According to DD-PBE0 on HSE06 geometries, F on N's site next to F on N's site in wurtzite GaN (P63mc) (charge +1, spin 1/2, about C1 symmetry, nucleus: Ga with 3 N at 1.93 to 1.96 Å, 3.09 Å from the atom with the most spin) (remark: this charge is never the stable one; the isotropic part lacks core polarization) has an isotropic hf interaction constant a of ⁶⁹Ga of 542 MHz and a b(⁶⁹Ga) (axial hf term, A∥ = a + 2b) of 29.0 MHz.